Simulation summary

β-GaAlO$_{3}$ by r²SCAN => density 4.80 g/cm³, cohesive energy 5.66 eV/atom